| compound | space group | system | theory | remark | ΔEf [eV] |
|---|---|---|---|---|---|
| strontium tantalum oxide (Sr3Ta2O7) | #139 | neutral B interstitial defect, 24-atom supercell, elemental reference states | DFT (PBEsol) | - | 1.34 |
| NbWO4 | I41md | neutral Nb vacancy, 36-atom cell, from the pure elements | PET-OMAD-S (machine-learned potential) | - | 3.47 |
| yttrium scandium aluminum nitride (YSc3Al2N6) | #12 | neutral Sc vacancy (site 1 of 2), 36-atom supercell, elemental reference states | r2SCAN meta-GGA | - | 10.29 |
| V-Ir-Ga compound V6IrGa | #200 | neutral vanadium vacancy, 32-atom supercell, elemental reference states | PET-OMAD-S (machine-learned potential) | - | 2.56 |
| Si5C7 | #25 | neutral Si vacancy (site 2 of 5), silicon-rich, 48 atoms/cell | r²SCAN-L | doubtful: it includes the strain energy of another functional's geometry | -1.25 |
| CdHgTe2 | P3121 | neutral Te vacancy, 36-atom cell, from the pure elements | rev-vdW-DF2 | doubtful: it includes the strain energy of another functional's geometry | 1.27 |
| MnFe14Zn | Cmmm | neutral Fe vacancy (site 1 of 6), 32-atom cell, from the pure elements | DFT (PBEsol) | - | 2.46 |
| zinc aluminum selenide (ZnAl2Se4) | #111 | neutral native Se interstitial, 56-atom supercell, elemental reference states | r2SCAN meta-GGA | - | 2.41 |